DFT results

reaction Cu(hfac)(vtms)* → Cu(vtms)* + hfac* on Al-terminated θ-CuAl2(001) precovered with 5.5 CH3 per nm², 1.83 nm² cell, hfac: hexafluoroacetylacetonate, vtms: vinyltrimethylsilane, SiC5H12 | harmonic transition-state theory on optB88-vdW//rev-vdW-DF2 (remark: the same calculation in rev-vdW-DF2 missed its lab check on clean surfaces' barriers; the surface itself rearranges; the layer rearranges into a higher form than its reference, and a lower one may exist; may be too fast, as any rise to the separated fragments isn't counted) | log10 of the reaction probability per collision from the gas (300 °C, if the layer doesn't block it): 0.0
a-InZnO (In:Zn = 1:3), In atom (neighbours O at 2.07, 2.09, 2.16, 2.21 and 2.34 Å; nearest metal Zn at 3.21 Å; 2.28 Å from the defect) at an O vacancy (charge +1; the missing O was bonded to 2 In and 2 Zn; nearest metals In at 1.8 Å, In at 2.3 Å, Zn at 2.5 Å, Zn at 2.9 Å and Zn at 2.9 Å) | LAK on r2SCAN geometries (remark: a learned potential made the glass; it may ionize in a larger cell; this form is never the stable one in HSE06) | net s spin on the atom (in its PAW sphere): 0.013 electrons | net p spin on the atom (in its PAW sphere): 0.005 electrons | net d spin on the atom (in its PAW sphere): 0.003 electrons
amorphous SiO2 with 4.1 OH per nm², carrying the product of O-H* + Ru(dmpd)2 → O-Ru(dmpd)* + Hdmpd, reaction Ru(dmpd)* + H2 → RuH* + Hdmpd, 1.45 nm² supercell | ωB97M-V//r2SCAN+rVV10 (remark: not checked against measurements; a spin crossing wasn't calculated; one patch of a glass that a learned potential made; the precursor's own reaction is doubtful; the slab has a lower form) | activation barrier (from the adsorbed state): 0.42 eV | transition-state energy (relative to the separated reactants): -0.20 eV
Al1 Pt1 [P2$_1$3], unsupported (110) film with a thickness of 1.72 nm, made, 30 atomic layers thick, Al outermost and Al/Pt second on each side, 0.65 Å apart before relaxation, current in the [1$\bar{1}$0] direction at 300 K | PBEsol on rescaled r2SCAN geometries (remark: not checked against measurements) | ballistic conductance per width: 8.26 G₀/nm | ballistic conductance per cross-sectional area: 0.372 ×10¹⁵ S/m² | ratio to the bulk's ballistic conductance per area: 1.84 | ratio to the bulk's conductivity (at the same constant relaxation time): 1.38
heavily phosphorus-doped 4H-SiC (P6_3mc) with 0.781% silicon-site substitution (3.8×10²⁰ cm⁻³), ordered array of neutral impurities on quasi-cubic (k) sites, 4 nearest-neighbor C, pure host's r2SCAN lattice, local symmetry 3m, spin-orbit coupling neglected | TASK on r2SCAN geometries (remark: the same calculation in HSE06 missed its lab check; another form is close in energy, and other methods may prefer it) | optical effective mass (undoped host with as many electrons in rigid bands): 0.391 m_e | unscreened plasma energy (undoped host with as many electrons in rigid bands): 1.15 eV
rutile (titanium dioxide), Ga atom occupying a Ti lattice site ($\mathrm{Ga_{Ti}}$) | HSE06 (remark: the host's gap is unsure; not checked against measurements) | transition level above valence band (+1/-1): 0.42 eV | transition level below conduction band (+1/-1): 2.99 eV
gaseous RuF6⁺, quartet, cation of: ruthenium hexafluoride | ωB97X-D3(BJ) (remark: a ground state's spin is unsure; the ion may have a lower form) | Hirshfeld charge on the Ru atom: 1.18 e | least positive Hirshfeld charge on one F atom: -0.11 e | most positive Hirshfeld charge on one F atom: 0.12 e | Hirshfeld spin population on the Ru atom: 1.28 | lowest Hirshfeld spin population on one F atom: 0.04 | highest Hirshfeld spin population on one F atom: 0.99
As⁺ + NH$_2$ dissociation channel of gaseous As(NH$_2$)⁺ | ωB97M-V//ωB97X-D3(BJ) (remark: not checked against measurements; an atom's spin-orbit lowering may be too small) | dissociation energy at 0 K: 4.82 eV
zinc-blende InAs [F-43m], Be on In's site, charge -1, no free-carrier scattering, 1e20 defects/cm³ | r2SCAN + T-matrix and Boltzmann transport (remark: this method missed its lab check on dopants that give free carriers; the host's gap nearly or wholly closes in this functional) | mean phonon-defect scattering rate from the mass change alone (0.5 THz): 0.050 ns⁻¹ | mean phonon-defect scattering rate from the mass change alone (1 THz): 1.0 ns⁻¹ | mean phonon-defect scattering rate from the mass change alone (1.5 THz): 8.8 ns⁻¹ | mean phonon-defect scattering rate from the mass change alone (2 THz): 47 ns⁻¹
non-crystalline In–Ga–Zn oxide with [In]:[Ga]:[Zn] = 3:2:1, O atom (bonded to 1 In and 2 Ga; 3.32 Å from the defect) at an O vacancy (charge 0; the missing O was bonded to 3 In and 1 Ga; nearest metals In at 1.4 Å, Ga at 2.1 Å, In at 2.3 Å, In at 2.6 Å and Zn at 3.3 Å) | LAK on r2SCAN geometries (remark: such values missed their lab check; a learned potential made the glass; it may ionize in a larger cell) | quadrupole coupling C_Q of ¹⁷O: 5.71 MHz
chlorine-passivated Si(100)-2×1 surface with a single Cl on every dimer atom, O atom (in Cl2MoO2; bonded to Mo) of reacted MoO2Cl2 (turned into Cl3MoO2 (with Cl from the slab, on Si)), surface coverage 0.85 nm⁻² | PBEsol ΔSCF on r2SCAN+rVV10 geometries (remark: not checked against measurements; other products may be lower; less sure, as electrons probably drifted into a level that the hole pulls down) | core-level O 1s binding-energy shift (relative to O bonded to Mo in gaseous MoO2Cl2): -1.72 eV
TiClBr + Br⁺ + 2e⁻ channel in the electron ionization of gas-phase TiClBr$_2$ | r2SCAN-D4//ωB97X-D3(BJ) (remark: not checked against measurements) | thermochemical threshold energy at 0 K: 15.85 eV
Al-doped SiGe (F-43m, 2.2×10²⁰ cm⁻³, 0.926% of Ge sites substituted), long-range-ordered alloy, regularly spaced neutral dopants, constrained to the pristine r2SCAN cell, no SO coupling | LAK on r2SCAN geometries (remark: not checked against measurements) | Fermi level below the valence band edge (undoped host with as many holes in rigid bands): 0.134 eV | density of states at the Fermi level (undoped host with as many holes in rigid bands): 2.5e+21 per eV per cm³
amorphous InGaZnO4 (cooled at 3 K/ps), Ga atom (neighbours O at 1.82, 1.83, 1.88 and 1.88 Å; nearest metal Ga at 3.00 Å), defect-free, quenched sample 4 | r²SCAN (remark: not checked against measurements; a learned potential made the glass) | initial-state Ga 1s binding-energy shift (relative to its element's mean in the defect-free film): 0.06 eV
the reaction NH* + O* → OH* + N* on Si-terminated CoSi2(111) precovered with 16.1 Si per nm², 1.12 nm² cell | harmonic transition-state theory on RPBE//rev-vdW-DF2 (remark: the surface itself rearranges) | log10 of the backward rate constant in s⁻¹ (300 °C, per site at unit coverages): 6.7
bare molybdenum(110), reaction CHO2* → CHO* + O* at a full inhibitor layer of HCOOH (bound by HCOOH → CHO2* + ½ H2; 7.2 per nm²), 1.54 nm² supercell | transition-state theory on r2SCAN+rVV10 (remark: this method missed its lab check on layers' densities and losses; the product can fall back, so it assumes a further step that takes 1 s; the products may lie far above their lowest places; with estimated vibrations) | log10 of the net rate per site in s⁻¹, ignoring competing reactions (150 °C): -18.4 | log10 of the net rate per site in s⁻¹, ignoring competing reactions (250 °C): -14.9 | log10 of the net rate per site in s⁻¹, ignoring competing reactions (350 °C): -12.6 | log10 of the net rate per site in s⁻¹, ignoring competing reactions (450 °C): -10.9
4H-silicon carbide [P6$_3$mc], C-O pair ($\mathrm{C_{i}}$–$\mathrm{O_{i}}$), 4H polytype, charge +1, spin 1/2, about Cs symmetry, nucleus: C with 2 C at 1.44 to 1.48 Å and 1 Si at 1.72 Å, part of the defect and with the most spin | HSE06 | isotropic ¹³C hyperfine coupling a: 56.1 MHz | axial ¹³C hyperfine coupling b (A∥ = a + 2b): 52.4 MHz | net spin on the atom (in its Voronoi cell): 0.518 electrons | net s spin on the atom (in its PAW sphere): 0.017 electrons | net p spin on the atom (in its PAW sphere): 0.284 electrons
gas-phase reaction Si(OH)(OtBu)3 → Si(OH)2(OtBu)2 + Me2C=CH2 | transition-state theory on PBE0-D3(BJ) (remark: not checked against measurements) | log10 of the high-pressure rate constant in s⁻¹ (200 °C): -11.1 | log10 of the high-pressure rate constant in s⁻¹ (300 °C): -6.7 | log10 of the high-pressure rate constant in s⁻¹ (400 °C): -3.7
OH-containing amorphous SiO$_2$ (OH/Si molar ratio 1/6, cell composition Si$_{36}$O$_{75}$H$_6$), reaction Si-O + H2 → Si-H + H-O of one molecule with one Si-O bond, one bond chosen as representative, 1.61 Å long, coordination 4 O at the attacked Si and 2 Si at the leaving O, angle at that O 134° | PBE0-D3(BJ) on r2SCAN+rVV10 geometries (remark: barely checked against measurements; the glass is a bond-switching model; probably about 0.2 eV too low, to judge by coupled cluster on molecules) | transition-state energy (relative to the free gas and the empty glass): 2.58 eV | activation barrier (from the molecule's lowest state beside the bond): 2.70 eV
wurtzite GaN with 8.33% Gd on the cation sublattice, fully relaxed, single Ga$_{44}$Gd$_4$N$_{48}$ SQS | LDA (remark: the same calculation in r2SCAN+rVV10 missed its lab check) | optical permittivity perpendicular to c: 5.97 | optical permittivity along c: 6.12
isolated slab with 12 metal-atom layers built from bulk ferroelectric Pca21 HfO$_2$ in the (001) orientation, bulk polarization along c, pristine surfaces, named by the polarization of the unrelaxed slab | r2SCAN+rVV10 (remark: not checked against measurements; the film left that phase as it relaxed, and what it became depends on the search; the phase may yet survive in DFT; a lower form may have been missed) | spacing between cation layers 7 and 8 (counted from the polarization's positive face): 2.603 Å | spacing between cation layers 8 and 9 (counted from the polarization's positive face): 2.612 Å | spacing between cation layers 9 and 10 (counted from the polarization's positive face): 2.629 Å | spacing between cation layers 10 and 11 (counted from the polarization's positive face): 2.625 Å | spacing between cation layers 11 and 12 (counted from the polarization's positive face): 2.731 Å
oxygen vacancy (V_O) in amorphous indium gallium zinc oxide with In:Ga:Zn = 1:1:2, realization no. 4 of the 162-atom cell, electron chemical potential at the CBM, atomic reference ½O$_2$ | HSE06 (relaxed in HSE06) (remark: a learned potential made the glass; not checked against measurements; corrected for the glass's own relaxation) | lowest formation energy plus long-range migration barrier (charge +2): 3.65 eV
clean (110) surface of tungsten, N atom (in C8H23N4Zr; bonded to 2 C and Zr, and to W of the surface; one of 2 alike) of reacted Zr(NMe2)4 (split into C8H23N4Zr (on W) and H (on W)), surface coverage 0.88 nm⁻² | RPBE ΔSCF on r2SCAN+rVV10 geometries (remark: its lab check passed, but had no case like this; other products may be lower) | core-level N 1s binding energy (from the Fermi level, calibrated to one measured line): 398.67 eV
gas-phase reaction Al(Me-amd)3 + H2O → Al(OH)(Me-amd)2 + HMe-amd, Me-amd: N,N'-dimethylacetamidinato | PBE0-D3(BJ) | magnitude of the transition state's imaginary frequency: 641 cm-1 | O-H distance in the transition state (breaking bond): 1.182 Å | Al-N distance in the transition state (breaking bond): 3.058 Å | N-H distance in the transition state (forming bond): 1.283 Å | Al-O distance in the transition state (forming bond): 1.839 Å
N-terminated rock-salt TiN(111) / MnP-type NiSi(010) junction, stack given from the bottom upwards, 15:4 matched surface cells, coherency strain up to 3%, azimuthal misorientation 6° between successive crystals' close-packed rows | r²SCAN (remark: this method missed its lab check; an idealized interface) | work of adhesion (between the lower TiN and the upper NiSi): 2.45 J/m²
4-atom In cluster on single-layer hexagonal BN, lowest total energy among the structures sampled, no cluster-surface reaction | rev-vdW-DF2 (remark: the same calculation in r2SCAN+rVV10 missed its lab check) | binding energy per atom against isolated adatoms (positive if bound): 1.08 eV | energy to detach one atom as an isolated adatom: 1.81 eV | binding energy per atom against free atoms (positive if bound): 1.37 eV | energy to split into adsorbed clusters of 2 and 2 atoms: 1.84 eV
copper [Fm$\bar{3}$m], substitutional Mo-Cl pair (both on Cu sites), 108-site supercell, pair separation 4.92 Å, ideal site separation 5.05 Å, 1 common host neighbor | PBEsol on rescaled r2SCAN geometries (remark: the same calculation in r2SCAN missed its lab check on indium's pairs in Cu and Ag) | binding energy (positive if they attract): 0.075 eV
atomic N adsorbed on Ni-terminated δ-Ni2Si(100) (axes b < a < c) | optB88-vdW//rev-vdW-DF2 (remark: the same calculation in rev-vdW-DF2 missed its lab check) | formation energy (against NH3(g) and H2(g)): 0.90 eV
BSG (Si$_{30}$B$_8$O$_{72}$, B:Si = 4:15), reaction B-O + HF → B-F + H-O of one molecule with one B-O bond, one site chosen for a low-lying TS, bond length 1.37 Å, attacked B neighbors: 3 O, leaving O neighbors: 1 B + 1 Si, B–O–Si angle: 125° | r2SCAN+rVV10 (remark: this method missed its lab check on reaction energies; the glass is a bond-switching model; the attacked bond doesn't fully break) | free energy of reaction (each gas at 1 bar, 25 °C): 0.01 eV | free energy of reaction (each gas at 1 bar, 400 °C): 0.57 eV | free energy of reaction (each gas at 1 bar, 900 °C): 1.28 eV
aluminum on hafnium's site in a stack of monoclinic HfO$_2$(010) sandwiched between Mo(110) electrodes, d = 2.9 Å from the electrode's outermost plane, interface 1, 1 Mo + 5 O coordination, 9.4×10¹³ cm^-2 | LAK (remark: one site in one model; includes another atom's leaving its site) | number of Bader electrons that the electrode gains from the defect: -0.50 | Bader charge of the Al atom: 2.59 e
am-Al$_2$O$_3$ with a surface OH concentration of 7.2 per nm², Hf atom (bonded to 4 O, and to 3 O of the surface) of intact adsorbed Hf(OMe)4, surface coverage 0.90 nm⁻² | PBEsol ΔSCF on r2SCAN+rVV10 geometries (remark: not checked against measurements; one small patch, and a learned potential made the glass; the surface is metastable, as it has a lower form; partly dissociated, with a bond stretched by over 18%; a bond of the surface opens; less sure for a transition metal in a compound) | core-level Hf 4f7/2 binding-energy shift (relative to Hf bonded to 4 O in gaseous Hf(OMe)4): 0.07 eV
the gas-phase ligand exchange Pt(CH3)2(CO)2 + AlCl3 → Pt(CH3)Cl(CO)2 + Al(CH3)Cl2 | transition-state theory with Eckart tunneling on r2SCAN-D4//ωB97X-D3(BJ) (remark: not checked against measurements; overstated, as the saddle lies below the reactants) | log10 of the rate constant in cm³ molecule⁻¹ s⁻¹ (100 °C, high-pressure limit): -17.1 | log10 of the rate constant in cm³ molecule⁻¹ s⁻¹ (200 °C, high-pressure limit): -16.8 | log10 of the rate constant in cm³ molecule⁻¹ s⁻¹ (300 °C, high-pressure limit): -16.5 | log10 of the rate constant in cm³ molecule⁻¹ s⁻¹ (400 °C, high-pressure limit): -16.3